DFT results

substitutional Mn on Co sites at the Σ11 (113)[1-10] STGB in fluorite CoSi2 (1.07 solute atoms per nm²) was studied in r2SCAN meta-GGA, where its shortest Mn-Si distance equals 2.31 Å, its shortest Mn-Co distance equals 2.64 Å and its expansion normal to the boundary, relative to the clean one equals 0.01 Å.